Calculated properties

Ba2V2O5 (space group P4/mmm), (102) surface by RPBE => adsorption energy of C by RPBE 2.40 eV
intermetallic NdPtSn (space group P-62m), (11-21) facet by RPBE => adsorption energy of C by RPBE 3.43 eV, adsorption energy of CH3 by RPBE 0.72 eV, adsorption energy of C less that of CH3 by RPBE 2.70 eV
ScPt4Zn11 (space group P4/mmm), (101) surface, slab: large by RPBE (remark: relaxed again to a volume 8% larger than its try's) => adsorption energy of C by RPBE 3.00 eV, adsorption energy of O by RPBE -1.35 eV, adsorption energy of C less that of O by RPBE 4.35 eV
W2GeSi3 (space group P4/nmm), (110) surface, slab: large by RPBE => adsorption energy of C by RPBE 1.74 eV, adsorption energy of O by RPBE -0.72 eV, adsorption energy of C less that of O by RPBE 2.46 eV
NbNi3 (space group P63/mmc) by RPBE (remark: +2.11 eV on another face) => adsorption energy of C by RPBE 2.45 eV
Ta3Pt3WSe6S8 (space group P312), (0001) facet by RPBE => adsorption energy of C by RPBE 4.62 eV, adsorption energy of CH3 by RPBE 0.85 eV, adsorption energy of C less that of CH3 by RPBE 3.77 eV
intermetallic YIrSn2 (space group Cmcm), (010) facet, slab: large by RPBE => adsorption energy of C by RPBE 3.33 eV, adsorption energy of CH3 by RPBE 0.80 eV, adsorption energy of C less that of CH3 by RPBE 2.53 eV
intermetallic HoPd2Sn (space group Fm-3m), (110) facet by RPBE => adsorption energy of C by RPBE 2.95 eV, adsorption energy of CH3 by RPBE 0.99 eV, adsorption energy of C less that of CH3 by RPBE 1.96 eV
Ni6IrZn3Ga2 (space group P1), (001) surface by RPBE => adsorption energy of C by RPBE 2.66 eV
ThSi (space group Cmcm), (010) surface by RPBE => adsorption energy of C by RPBE 1.96 eV
nickel gallium silicide (Ni6GaSi) (space group P4/mmm), (112) facet by RPBE => adsorption energy of C by RPBE 2.28 eV, adsorption energy of O by RPBE 0.16 eV, adsorption energy of C less that of O by RPBE 2.13 eV
MgPd2Ga (space group Fm-3m), (110) surface, slab: large by RPBE => adsorption energy of C by RPBE 3.55 eV, adsorption energy of CH3 by RPBE 1.22 eV, adsorption energy of C less that of CH3 by RPBE 2.32 eV
bismuth rhodium telluride (BiRh2Te3) (space group Pc), (010) facet by RPBE => adsorption energy of C by RPBE 4.43 eV, adsorption energy of CH3 by RPBE 0.97 eV, adsorption energy of C less that of CH3 by RPBE 3.46 eV
neodymium nickel germanide (NdNiGe) (space group I4_1md), (112) facet by RPBE => adsorption energy of C by RPBE 2.45 eV
lanthanum indium telluride (La3InTe2) (space group Cmcm), (010) facet by RPBE => adsorption energy of C by RPBE 2.33 eV
La2Pd6B (space group R-3m), (10-11) surface, slab: large by RPBE => adsorption energy of C by RPBE 2.93 eV, adsorption energy of CH3 by RPBE 1.06 eV, adsorption energy of C less that of CH3 by RPBE 1.87 eV
intermetallic CrCo2 (space group P6_3/mmc), (0001) facet, slab: large by RPBE => adsorption energy of C by RPBE 2.00 eV, adsorption energy of O by RPBE -0.11 eV, adsorption energy of C less that of O by RPBE 2.11 eV
LaNiRhGa2 (space group P4/nmm), (112) surface by RPBE => adsorption energy of C by RPBE 2.51 eV
calcium nickel copper arsenide (Ca6NiCu5As6) (space group Amm2), (231) facet by RPBE => adsorption energy of C by RPBE 2.20 eV
manganese cobalt nickel silicide (MnCoNiSi) (space group F-43m), (110) facet, slab: large by RPBE => adsorption energy of C by RPBE 1.83 eV, adsorption energy of O by RPBE -0.24 eV, adsorption energy of C less that of O by RPBE 2.07 eV
actinium nickel germanide (AcNiGe) (space group I4_1md), (112) facet by RPBE => adsorption energy of C by RPBE 2.46 eV
Ni2Ga2Ge (space group P-3m1), (01-11) surface by RPBE => adsorption energy of C by RPBE 3.83 eV, adsorption energy of CH3 by RPBE 0.52 eV, adsorption energy of C less that of CH3 by RPBE 3.31 eV
lanthanum iridium boride (LaIr2B2) (space group Fddd), (111) facet by RPBE => adsorption energy of C by RPBE 2.22 eV
Ba8SnO6 (space group Amm2), (100) surface by RPBE => adsorption energy of C by RPBE 3.46 eV
B2 RuSi, (110) facet, slab: large by RPBE => adsorption energy of C by RPBE 2.78 eV, adsorption energy of O by RPBE 0.14 eV, adsorption energy of C less that of O by RPBE 2.65 eV
intermetallic Co3Zn4 (space group P-3m1), (0001) facet, slab: large by RPBE => adsorption energy of C by RPBE 4.92 eV, adsorption energy of O by RPBE 0.81 eV, adsorption energy of C less that of O by RPBE 4.11 eV
Th2Ni2In (space group Cmmm), (010) surface by RPBE => adsorption energy of C by RPBE 1.72 eV
LiHfCu4 (space group F-43m) by RPBE => adsorption energy of C by RPBE 2.73 eV
intermetallic Ta14Ni35Pd6Cu (space group Pm), (001) facet by RPBE => adsorption energy of C by RPBE 3.26 eV, adsorption energy of O by RPBE -0.87 eV, adsorption energy of C less that of O by RPBE 4.13 eV
terbium nickel silicide (TbNi2Si2) (space group I4/mmm), (103) facet by RPBE => adsorption energy of C by RPBE 3.14 eV, adsorption energy of O by RPBE -1.73 eV, adsorption energy of C less that of O by RPBE 4.87 eV
magnesium cobalt cadmium boride (MgCo8CdB8) (space group P2/c), (010) facet, slab: large by RPBE => adsorption energy of C by RPBE 3.42 eV, adsorption energy of O by RPBE -0.44 eV, adsorption energy of C less that of O by RPBE 3.86 eV
intermetallic HfNi6InGa6 (space group R-3m), (11-20) facet by RPBE (remark: relaxed again to a volume 8% larger than its try's) => adsorption energy of C by RPBE 2.51 eV